First-principles data

* Ca2LaMg (P4mm): DFT (r2SCAN) reflectance (λ = 450 nm) 56 %, reflectance (λ = 550 nm) 61 %, reflectance (λ = 633 nm) 67 %, reflectance (λ = 650 nm) 67 %
* MgTa4Ir5 (P4/mmm): DFT (r2SCAN) reflectance (λ = 450 nm) 54 %, reflectance (λ = 550 nm) 51 %, reflectance (λ = 633 nm) 47 %, reflectance (λ = 650 nm) 47 %
* ScTiIr (Pnma): DFT (r2SCAN) reflectance (λ = 450 nm) 46 %, reflectance (λ = 550 nm) 41 %, reflectance (λ = 633 nm) 49 %, reflectance (λ = 650 nm) 50 %
* Y3RuZn8 (R3m): DFT (r2SCAN) reflectance (λ = 450 nm) 50 %, reflectance (λ = 550 nm) 53 %, reflectance (λ = 633 nm) 56 %, reflectance (λ = 650 nm) 58 %
* Ba2Au4Sn3Sb (P-4m2): DFT (r2SCAN) reflectance (λ = 450 nm) 49 %, reflectance (λ = 550 nm) 50 %, reflectance (λ = 633 nm) 52 %, reflectance (λ = 650 nm) 53 %
* MgPd2Pt5 (I4/mmm): DFT (r2SCAN) reflectance (λ = 450 nm) 66 %, reflectance (λ = 550 nm) 72 %, reflectance (λ = 633 nm) 73 %, reflectance (λ = 650 nm) 73 %
* Ba3Mg2In4 (C2/m): DFT (r2SCAN) reflectance (λ = 450 nm) 51 %, reflectance (λ = 550 nm) 50 %, reflectance (λ = 633 nm) 51 %, reflectance (λ = 650 nm) 53 %
* Mg2Pd2Pt3 (C2/m): DFT (r2SCAN) reflectance (λ = 450 nm) 59 %, reflectance (λ = 550 nm) 62 %, reflectance (λ = 633 nm) 64 %, reflectance (λ = 650 nm) 64 %